Compound & Symmetry & System & Functional & Result \\
\hline
CoNi4Si10 & I4/mmm, tetragonal & ε_biax = +2% in the (001) plane, all other strains zero & PBE & average nearest-neighbor distance ⟨d_NN⟩ 2.365 angstrom; shortest Si–X distance (X in the first shell) 2.358 angstrom; first-shell Si bond distance (max.) 2.766 angstrom \\
AlTaO4 & I-4m2, tetragonal & lattice fixed to that of ScTaO4 & PBEsol & average nearest-neighbor distance ⟨d_NN⟩ 2.027 angstrom; average Al-site bond length (6 nearest neighbors) 2.039 angstrom \\
LaGe & Pnma, orthorhombic & lattice fixed to that of LaSi & r2SCAN & average nearest-neighbor distance ⟨d_NN⟩ 2.880 angstrom; average Ge-site bond length (2 nearest neighbors) 2.631 angstrom \\
Zn2SnSiO6 & R3 & +1.12% shear strain between [0001] and [1-100] & PBE & average nearest-neighbor distance ⟨d_NN⟩ 1.884 angstrom; shortest Zn–X distance (X in the first shell) 1.987 angstrom; first-shell Zn bond distance (max.) 2.015 angstrom \\